PET-MAD-S 1.6+D3(BJ) (machine-learned potential) predicts that trigonal Mo2S2SeTe [#156] (+3% biaxial strain in the (0001) plane) (remark: without LO-TO splitting) has a highest-frequency Γ mode without LO–TO splitting of 404 cm^-1.
PBE gives cubic AuMgPbY [#216] (remark: doubtful: the k-mesh, or the interpolation on it, may be too coarse; without LO-TO splitting) a highest-frequency Γ mode without LO–TO splitting of 161 cm^-1.
PET-OMAD-S (machine-learned potential) gives VMo2TaC4 [R3m] (remark: without LO-TO splitting) a highest-frequency Γ mode without LO–TO splitting of 704 cm^-1.
PBEsol predicts that CsInSe [Cmcm] (remark: doubtful: it relaxed to a cell whose proportions differ from the given one's by over 8%; without LO-TO splitting) has a highest-frequency Γ mode without LO–TO splitting of 128 cm^-1.